Calculated properties

PBE0-D3(BJ)/SMD//B3LYP-D4 with no outer waters predicts that the aqueous conversion of [CuF4(H2O)2]⁻ (octahedral, triplet) to [CuF4(H2O)]⁻ (square pyramidal, singlet) (balanced by liquid water) (remark: not checked against measurements) has a standard Gibbs energy change at 25 °C of -4.8 kJ/mol.

ωB97M-V/SMD//B3LYP-D4 with no outer waters gives the aqueous conversion of [Fe(C6H19N4)(OH)(H2O)2]³⁺ (distorted octahedral, sextet, ligand bound by 3 amine N, protonated at amine N) to [Fe(C6H20N4)(OH)2(H2O)]³⁺ (square pyramidal, sextet, ligand bound by 2 amine N, protonated at amine N ×2) (balanced by liquid water; ligand, in any protonation state: triethylenetetramine) (remark: not checked against measurements) a standard Gibbs energy change at 25 °C of 22.2 kJ/mol.

LC-ωPBE-D3(BJ)/SMD//B3LYP-D4 with no outer waters predicts that the aqueous conversion of [Zn(CH2N5)(OH)(H2O)3] (distorted trigonal bipyramidal, singlet, ligand bound by 1 ring N) to [Zn(CH3N5)(OH)2(H2O)] (tetrahedral, singlet, ligand bound by 1 ring N, protonated at ring N) (balanced by liquid water; ligand, in any protonation state: 5-aminotetrazolate) (remark: not checked against measurements) has a standard Gibbs energy change at 25 °C of -0.9 kJ/mol.

LC-ωPBE-D3(BJ)/SMD//B3LYP-D4 with no outer waters gives the aqueous conversion of [Cr(C2H4NO2)(OH)(H2O)3]⁺ (octahedral, quartet, ligand bound by 1 amine N and 1 carboxyl O) to [Cr(C2H5NO2)(OH)2(H2O)3]⁺ (octahedral, quartet, ligand bound by 1 carboxyl O, protonated at amine N) (balanced by liquid water; ligand, in any protonation state: glycinate) (remark: not checked against measurements) a standard Gibbs energy change at 25 °C of 36.3 kJ/mol.

r2SCAN-D4/SMD//B3LYP-D4 with no outer waters predicts that the aqueous conversion of [WO3(C3H4O3)]²⁻ (distorted trigonal bipyramidal, singlet, ligand bound by 1 alcohol O and 1 carboxyl O) to [WO2(C3H4O3)(OH)2]²⁻ (octahedral, singlet, ligand bound by 1 alcohol O and 1 carboxyl O) (balanced by liquid water; ligand, in any protonation state: L-lactate) (remark: not checked against measurements) has a standard Gibbs energy change at 25 °C of 13.0 kJ/mol.

ωB97M-V/SMD//B3LYP-D4 with no outer waters predicts that the aqueous conversion of [Zn(C2H8N2)3]²⁺ (octahedral, singlet, ligand bound by 6 amine N) to [Zn(C2H8N2)3(H2O)]²⁺ (octahedral, singlet, ligand bound by 5 amine N) (balanced by liquid water; ligand, in any protonation state: ethylenediamine) (remark: not checked against measurements) has a standard Gibbs energy change at 25 °C of 30.8 kJ/mol.

r2SCAN-D4/SMD//B3LYP-D4 with no outer waters predicts that the aqueous conversion of [Cr(C2H8NO)(OH)(H2O)4]³⁺ (octahedral, quartet, ligand bound by 1 alcohol OH, protonated at amine N and coordinated alcohol O) to [Cr(C2H7NO)(H2O)4]³⁺ (octahedral, quartet, ligand bound by 1 alcohol OH and 1 amine N, protonated at coordinated alcohol O) (balanced by liquid water; ligand, in any protonation state: ethanolamine) (remark: not checked against measurements) has a standard Gibbs energy change at 25 °C of 7.1 kJ/mol.

PBE0-D3(BJ)/SMD//B3LYP-D4 with no outer waters predicts that the aqueous conversion of [TeO2F2]²⁻ (seesaw, singlet) to [TeOF2(OH)2]²⁻ (square pyramidal, singlet) (balanced by liquid water) (remark: not checked against measurements) has a standard Gibbs energy change at 25 °C of 24.1 kJ/mol.

r2SCAN-D4/SMD//B3LYP-D4 with no outer waters gives the aqueous conversion of [Hf(C6H4NO2)(OH)5]²⁻ (pentagonal bipyramidal, singlet, ligand bound by 1 carboxyl O and 1 ring N) to [Hf(C6H4NO2)(OH)5]²⁻ (octahedral, singlet, ligand bound by 1 carboxyl O) (ligand, in any protonation state: picolinate) (remark: not checked against measurements) a standard Gibbs energy change at 25 °C of -3.0 kJ/mol.

LC-ωPBE-D3(BJ)/SMD//B3LYP-D4 with no outer waters gives the aqueous conversion of [Ca(C4H4O6)(OH)(H2O)4]⁻ (distorted octahedral, singlet, ligand bound by 1 carboxyl O, protonated at alcohol O ×2) to [Ca(C4H3O6)(H2O)5]⁻ (pentagonal bipyramidal, singlet, ligand bound by 1 alcohol O and 1 carboxyl O, protonated at alcohol O) (balanced by liquid water; ligand, in any protonation state: L-tartrate) (remark: not checked against measurements) a standard Gibbs energy change at 25 °C of 4.7 kJ/mol.

PBE0-D3(BJ)/SMD//B3LYP-D4 with no outer waters gives the aqueous conversion of [Cu(NH3)4(H2O)]³⁺ (square pyramidal, singlet) to [Cu(NH3)4(H2O)2]³⁺ (octahedral, singlet) (balanced by liquid water) (remark: not checked against measurements) a standard Gibbs energy change at 25 °C of -3.7 kJ/mol.

LC-ωPBE-D3(BJ)/SMD//B3LYP-D4 with no outer waters predicts that the aqueous conversion of [Ge(C4H5O5)(OH)3] (tetrahedral, singlet, ligand bound by 1 alcohol O, protonated at carboxyl O ×2) to [Ge(C4H4O5)(OH)2(H2O)2] (octahedral, singlet, ligand bound by 1 alcohol O and 1 carboxyl O, protonated at carboxyl O) (balanced by liquid water; ligand, in any protonation state: L-malate) (remark: not checked against measurements) has a standard Gibbs energy change at 25 °C of 22.3 kJ/mol.

ωB97M-V/SMD//B3LYP-D4 with no outer waters gives the aqueous conversion of [Cd(CH2N5)(OH)(H2O)4] (distorted octahedral, singlet, ligand bound by 1 ring N) to [Cd(CH2N5)(OH)(H2O)2] (tetrahedral, singlet, ligand bound by 1 ring N) (balanced by liquid water; ligand, in any protonation state: 5-aminotetrazolate) (remark: not checked against measurements) a standard Gibbs energy change at 25 °C of 1.8 kJ/mol.

ωB97M-V/SMD//B3LYP-D4 with no outer waters predicts that the aqueous conversion of [Mn(C2H7O7P2)(H2O)4]⁺ (octahedral, sextet, ligand bound by 2 phosphoryl O, protonated at alcohol O and phosphoryl O ×3) to [Mn(C2H7O7P2)(H2O)3]⁺ (octahedral, sextet, ligand bound by 1 alcohol OH and 2 phosphoryl O, protonated at coordinated alcohol O and phosphoryl O ×3) (balanced by liquid water; ligand, in any protonation state: 1-hydroxyethane-1,1-diphosphonate) (remark: not checked against measurements) has a standard Gibbs energy change at 25 °C of 7.9 kJ/mol.

LC-ωPBE-D3(BJ)/SMD//B3LYP-D4 with no outer waters gives the aqueous conversion of [La(HSO4)(H2O)7]²⁺ (square antiprismatic, singlet, ligand bound by 1 sulfuryl O, protonated at sulfuryl O) to [La(HSO4)(H2O)8]²⁺ (tricapped trigonal prismatic, singlet, ligand bound by 1 sulfuryl O, protonated at sulfuryl O) (balanced by liquid water; ligand, in any protonation state: sulfate) (remark: not checked against measurements) a standard Gibbs energy change at 25 °C of 7.4 kJ/mol.

LC-ωPBE-D3(BJ)/SMD//B3LYP-D4 with no outer waters predicts that the aqueous conversion of [Y(C2H5O7P2)(H2O)6] (square antiprismatic, singlet, ligand bound by 2 phosphoryl O, protonated at alcohol O and phosphoryl O) to [Y(C2H5O7P2)(H2O)4] (capped trigonal prismatic, singlet, ligand bound by 3 phosphoryl O, protonated at alcohol O and phosphoryl O) (balanced by liquid water; ligand, in any protonation state: 1-hydroxyethane-1,1-diphosphonate) (remark: not checked against measurements) has a standard Gibbs energy change at 25 °C of -1.0 kJ/mol.

r2SCAN-D4/SMD//B3LYP-D4 with no outer waters predicts that the aqueous conversion of [Ce(NCS)(H2O)7]²⁺ (dodecahedral, doublet, ligand bound by 1 N) to [Ce(NCS)(H2O)8]²⁺ (capped square antiprismatic, doublet, ligand bound by 1 N) (balanced by liquid water; ligand, in any protonation state: thiocyanate) (remark: not checked against measurements; Ce's f orbital was held fixed, which can move it by several kJ/mol) has a standard Gibbs energy change at 25 °C of -1.3 kJ/mol.

LC-ωPBE-D3(BJ)/SMD//B3LYP-D4 with no outer waters predicts that the aqueous conversion of [Cd(C2H3O2)(OH)(H2O)3] (distorted trigonal bipyramidal, singlet, ligand bound by 1 carboxyl O) to [Cd(C2H3O2)(OH)(H2O)] (tetrahedral, singlet, ligand bound by 2 carboxyl O) (balanced by liquid water; ligand, in any protonation state: acetate) (remark: not checked against measurements) has a standard Gibbs energy change at 25 °C of -5.4 kJ/mol.

PBE0-D3(BJ)/SMD//B3LYP-D4 with no outer waters predicts that the aqueous conversion of [Ce(C6H4O2)2(OH)(H2O)]²⁻ (roughly trigonal prismatic, doublet, ligand bound by 4 phenolic O) to [Ce(C6H4O2)2(OH)]²⁻ (square pyramidal, doublet, ligand bound by 4 phenolic O) (balanced by liquid water; ligand, in any protonation state: catecholate) (remark: not checked against measurements) has a standard Gibbs energy change at 25 °C of -1.2 kJ/mol.

LC-ωPBE-D3(BJ)/SMD//B3LYP-D4 with no outer waters predicts that the aqueous conversion of [Sb(C3H2O4)(OH)4]⁻ (octahedral, singlet, ligand bound by 2 carboxyl O) to [Sb(C3H3O4)(OH)5]⁻ (octahedral, singlet, ligand bound by 1 carboxyl O, protonated at carboxyl O) (balanced by liquid water; ligand, in any protonation state: malonate) (remark: not checked against measurements) has a standard Gibbs energy change at 25 °C of 20.2 kJ/mol.

PBE0-D3(BJ)/SMD//B3LYP-D4 with no outer waters gives the aqueous conversion of [Ti(C2H3O3)(OH)(H2O)4]²⁺ (octahedral, singlet, ligand bound by 1 alcohol O, protonated at carboxyl O) to [TiO(C2H4O3)(H2O)4]²⁺ (octahedral, singlet, ligand bound by 1 carboxyl O, protonated at alcohol O and carboxyl O) (balanced by liquid water; ligand, in any protonation state: glycolate) (remark: not checked against measurements) a standard Gibbs energy change at 25 °C of 16.7 kJ/mol.

LC-ωPBE-D3(BJ)/SMD//B3LYP-D4 with no outer waters gives the aqueous conversion of [TeO2(C2H4NO2)2(OH)]⁻ (distorted octahedral, singlet, ligand bound by 2 amine N and 1 carboxyl O) to [TeO2(C2H4NO2)(C2H5NO2)(OH)2]⁻ (octahedral, singlet, ligand bound by 1 amine N and 1 carboxyl O, protonated at amine N) (balanced by liquid water; ligand, in any protonation state: glycinate) (remark: not checked against measurements) a standard Gibbs energy change at 25 °C of 9.1 kJ/mol.

ωB97M-V/SMD//B3LYP-D4 with 12 explicit outer waters and a learned potential's vibrations gives the aqueous conversion of [Fe(C6H6NO6)(H2O)2] (octahedral, sextet, ligand bound by 1 amine N and 3 carboxyl O) to [Fe(C6H6NO6)(H2O)3] (capped octahedral, sextet, ligand bound by 1 amine N and 3 carboxyl O) (balanced by liquid water; ligand, in any protonation state: nitrilotriacetate) (remark: not checked against measurements; unsure by about 10 kJ/mol) a standard Gibbs energy change at 25 °C of 8.0 kJ/mol.

r2SCAN-D4/SMD//B3LYP-D4 with no outer waters predicts that the aqueous conversion of [MoO(HPO4)(H2O)4] (distorted octahedral, singlet, ligand bound by 1 phosphoryl O, protonated at phosphoryl O) to [Mo(H2PO4)(OH)3(H2O)2] (octahedral, triplet, ligand bound by 1 phosphoryl O, protonated at phosphoryl O ×2) (balanced by liquid water; ligand, in any protonation state: phosphate) (remark: not checked against measurements) has a standard Gibbs energy change at 25 °C of -40.7 kJ/mol.

LC-ωPBE-D3(BJ)/SMD//B3LYP-D4 with no outer waters predicts that the aqueous conversion of [La(C3H2O4)2(H2O)7]⁻ (tricapped trigonal prismatic, singlet, ligand bound by 2 carboxyl O) to [La(C3H2O4)2(H2O)6]⁻ (tricapped trigonal prismatic, singlet, ligand bound by 3 carboxyl O) (balanced by liquid water; ligand, in any protonation state: malonate) (remark: not checked against measurements) has a standard Gibbs energy change at 25 °C of -6.6 kJ/mol.

ωB97M-V/SMD//B3LYP-D4 with 12 explicit outer waters and a learned potential's vibrations gives the aqueous conversion of [Sc(C4H5O6)(H2O)6]²⁺ (dodecahedral, singlet, ligand bound by 1 alcohol OH and 1 carboxyl O, protonated at alcohol O, carboxyl O and coordinated alcohol O) to [Sc(C4H5O6)(H2O)7]²⁺ (square antiprismatic, singlet, ligand bound by 1 carboxyl O, protonated at alcohol O ×2 and carboxyl O) (balanced by liquid water; ligand, in any protonation state: L-tartrate) (remark: not checked against measurements; unsure by about 10 kJ/mol) a standard Gibbs energy change at 25 °C of 1.0 kJ/mol.

ωB97M-V/SMD//B3LYP-D4 with no outer waters predicts that the aqueous conversion of [Sn(SO4)2]²⁻ (distorted pyramidal, with the ion at the apex, singlet, ligand bound by 4 sulfuryl O) to [Sn(SO4)2(H2O)]²⁻ (seesaw, singlet, ligand bound by 3 sulfuryl O) (balanced by liquid water; ligand, in any protonation state: sulfate) (remark: not checked against measurements) has a standard Gibbs energy change at 25 °C of 2.6 kJ/mol.

ωB97M-V/SMD//B3LYP-D4 with 12 explicit outer waters and a learned potential's vibrations predicts that the aqueous conversion of [Bi(H3SiO4)(OH)(H2O)5]⁺ (pentagonal bipyramidal, singlet, ligand bound by 1 O, protonated at O ×3) to [Bi(H3SiO4)(OH)(H2O)4]⁺ (pentagonal pyramidal, singlet, ligand bound by 1 O, protonated at O ×3) (balanced by liquid water; ligand, in any protonation state: silicate) (remark: not checked against measurements; unsure by about 10 kJ/mol) has a standard Gibbs energy change at 25 °C of 13.0 kJ/mol.

ωB97M-V/SMD//B3LYP-D4 with no outer waters predicts that the aqueous conversion of [Fe(C2H8N2)2(H2O)2]²⁺ (octahedral, quintet, ligand bound by 4 amine N) to [Fe(C2H8N2)2(H2O)]²⁺ (trigonal bipyramidal, quintet, ligand bound by 4 amine N) (balanced by liquid water; ligand, in any protonation state: ethylenediamine) (remark: not checked against measurements) has a standard Gibbs energy change at 25 °C of 13.2 kJ/mol.

ωB97M-V/SMD//B3LYP-D4 with no outer waters gives the aqueous conversion of [Mn(C6H5O2)(H2O)4]⁺ (octahedral, sextet, ligand bound by 1 phenolic O and 1 phenolic OH, protonated at coordinated phenolic O) to [Mn(C6H5O2)(H2O)5]⁺ (octahedral, sextet, ligand bound by 1 phenolic O, protonated at phenolic O) (balanced by liquid water; ligand, in any protonation state: catecholate) (remark: not checked against measurements) a standard Gibbs energy change at 25 °C of 19.3 kJ/mol.

LC-ωPBE-D3(BJ)/SMD//B3LYP-D4 with no outer waters gives the aqueous conversion of [Sn(NO3)(OH)(H2O)] (roughly pyramidal, with the ion at the apex, singlet, ligand bound by 2 O) to [Sn(NO3)(OH)(H2O)2] (seesaw, singlet, ligand bound by 1 O) (balanced by liquid water; ligand, in any protonation state: nitrate) (remark: not checked against measurements) a standard Gibbs energy change at 25 °C of 8.5 kJ/mol.

r2SCAN-D4/SMD//B3LYP-D4 with no outer waters gives the aqueous conversion of [Cu(NH3)5(H2O)]³⁺ (octahedral, triplet) to [Cu(NH3)5]³⁺ (square pyramidal, singlet) (balanced by liquid water) (remark: not checked against measurements) a standard Gibbs energy change at 25 °C of 21.2 kJ/mol.